First-principles data

When Ca₄Ga₂Al intermetallic in R-3m is calculated with HSE06, the calculated VBM–CBM gap is 0.00 eV.

We ran r²SCAN on a (11-20) slab of radium calcium arsenide (RaCa₂As₂) in P-3m1 (7.3 Å film) and found that its valence band maximum below the vacuum level is 3.60 eV.

We ran HSE06 on aluminum at the iron position (AlFe) in beta-FeSO₄ (1 in 8) (remark: doubtful) and found that its calculated widest DOS gap near the Fermi level E_F is 2.294 eV.

When tantalum at the tungsten position (TaW) (next to 6 Se) in a sheet of Mo3 S2 Se8 W2 (25% Ta) is calculated with r²SCAN, the thickness between the outermost atoms is 3.527 Å, the ⟨d⟩ from the doped site to its 6 NNs is 2.568 Å and the areal strain based on area per atom is 1.026 %.